Q: What does B3LYP-D4/C-PCM with 12 explicit outer waters give for the monocation [VO(NH₃)(OH)(H₂O)₃]⁺ in water solution (octahedral coordination, spin doublet)?
A: The average bond distance between vanadium and ammine nitrogen is 2.127 Å, the ⟨r(V–O_oxo)⟩ is 1.602 Å, the mean V–OH bond distance is 1.897 Å, the mean V–O(H2O) bond length is 2.180 Å, the total number of HBs donated to the outer solvating waters is 7 and the number of hydrogen bonds accepted from outer-sphere water molecules is 3.

Task: estimate the HSE06 ΔSCF result for a Si atom (bonded to 1 H at 1.48 Å, 1 N at 1.81 Å and 2 C at 1.82 to 1.92 Å; 5.7 Å from the defect's centre; 0.7 Å into the 4H-SiC from the interface) at interstitial H (charge -1; 2.4 Å into the amorphous SiO2 from the interface) in a stack of nitrided SiO2 on 4H-SiC(11-20) (remark: atoms' shifts narrowly missed their lab check; one small model of the interface; the frozen core made Si's shifts 12% too large in test molecules).
Answer: Si 2p binding energy shift with respect to the same atom without the defect -1.00 eV

Q: What does r²SCAN+rVV10 give for a single Zr adatom at a close-packed step of Ni(100) (remark: the adatom is metastable, as it's lower once it enters or rearranges the surface)?
A: The energy change on moving from the terrace to the foot of the step is -0.572 eV.

Q: What does r2SCAN meta-GGA give for Ru-site Pd in amorphous Ru₇₂B₂₈ (averaged over sites) (remark: a learned potential made the glass)?
A: The QB(Pd) is -0.24 e, the QTAIM atomic volume of Pd is 13.9 Å3, the Pd magnetic moment is 0 Bohr magnetons and the shortest Pd–X distance (X = any atom) is 2.18 Å.

Task: estimate the r²SCAN on r²SCAN+rVV10 geometries result for an O atom (in a molecule with no bond to the surface; bonded to C; one of 6 alike) of intact adsorbed Mo(CO)6 on amorphous HfO2 with 6.7 OH per nm² (coverage 0.84 per nm²) (remark: one small patch, and a learned potential made the glass).
Answer: Bader charge on O in the ground state -1.17 e, Q_Bader of O (final state, incl. core-hole charge) -0.71 e, screening electrons gained by the adsorbate with the core hole (Bader count, which overstates charge transfer) 0.05 and CLS_max − CLS_min for O 1s over like atoms (initial state) 0.20 eV

Q: What does rev-vdW-DF2//r²SCAN+rVV10 give for the reaction In(CH3COO)* + F* + CH3COOH(g) → In(CH3COO)2* + HF(g) at a top In atom (originally bonded to 3 O and 3 F) on fluorinated (111) facet of bixbyite In₂O₃ carrying 3.4 F per square nanometre (surface unit cell of 1.78 nm²) (remark: not checked against measurements; a state may be metastable)?
A: The reaction energy of the ligand's uptake is 0.00 eV.

Q: What does r2SCAN meta-GGA give for a Ga atom (bonded to 4 O; to 5 O without the defect; 2.22 Å from the defect) at an O vacancy (charge 0; the missing O was bonded to 1 In and 2 Ga; nearest metals Ga at 1.4 Å, In at 1.9 Å, Ga at 2.2 Å, In at 3.6 Å and Ga at 3.7 Å) in amorphous In-Ga oxide (In:Ga = 1:1) (remark: not checked against measurements; a learned potential made the glass; with the core hole its sign may differ)?
A: The initial-state gallium 1s core-electron binding energy minus its mean value in the film without defects is 0.24 eV and the initial-state chemical shift of the Ga 1s XPS binding energy from the same atom's defect-free value is 0.21 eV.

Task: estimate the r²SCAN+rVV10 result for sphalerite-structure AlN:(Li,Ta) with 16.7 at.% Li and 16.7 at.% Ta relative to all cations (fully relaxed, single Al₃₂Li₈Ta₈N₄₈ SQS).
Answer: mean atomic charge of Al from Bader analysis 2.49 e, mean atomic charge of Ta from Bader analysis 2.47 e, mean atomic charge of Li from Bader analysis 0.87 e and mean atomic charge of N from Bader analysis -2.21 e

Q: What does harmonic transition-state theory on rev-vdW-DF2 give for the conversion of Ru(acac)2(CO)₂* to co-adsorbed Ru(acac)(CO)₂* and acac* on Ru(0001) covered beforehand with 12.6 Si per nm² (1.59 nm² cell, acac: acetylacetonate) (remark: this method missed its lab check on clean surfaces' barriers; the surface itself rearranges; an adsorbed state may be short-lived; the layer has a lower arrangement that the search missed; the search may have missed a lower arrangement of the layer; the path may rise further; only an estimate, as no saddle converged; may be too fast, as any rise to the separated fragments isn't counted)?
A: The 200 °C forward rate constant, log10(k/s⁻¹) is 3.8, the 300 °C forward rate constant, log10(k/s⁻¹) is 5.3 and the 400 °C forward rate constant, log10(k/s⁻¹) is 6.3.

Task: estimate the rev-vdW-DF2 result for an ordered monolayer of the phosphonic acid C18H39O3P (R-PO(OH)2 → RPO3H* + H*, R = octadecyl, H* on a surface anion) on bare tetragonal SrTiO3(001), SrO-ended (areal density 4.95 nm⁻², 3-molecule supercell) (remark: this kind of calculation missed its lab check; such changes were mostly too negative).
Answer: surface-dipole contribution to the work function change on coating (vacuum-level step, no band bending) 1.82 eV

Q: What does RPBE give for Mn cluster with 3 atoms on Ti(0001) (lowest-energy structure found, unreacted with the surface) (remark: the same calculation in r2SCAN+rVV10 missed its lab check; rests on an intact structure that is metastable against reacting with the surface; the slab's magnetism may be an artefact; its magnetic state differs between methods)?
A: The cluster binding energy per atom vs. separated adatoms on the surface (positive = bound) is 0.17 eV, the E_(N−1) + E1 − EN (adsorbed clusters and isolated adatom) is 0.31 eV and the Eb/n relative to isolated gas-phase atoms (positive = bound) is 2.96 eV.

Q: What does r2SCAN meta-GGA give for cubic BAs (boron arsenide) [F4̄3m] (stretched along [211], otherwise unconstrained)?
A: The length of the most stretched B–As bond at 0% tensile strain is 2.072 Å, the length of the most stretched B–As bond at 1% tensile strain is 2.086 Å, the length of the most stretched B–As bond at 2.5% tensile strain is 2.107 Å, the length of the most stretched B–As bond at 5% tensile strain is 2.146 Å, the length of the most stretched B–As bond at 7.5% tensile strain is 2.189 Å and the length of the most stretched B–As bond at 10% tensile strain is 2.239 Å.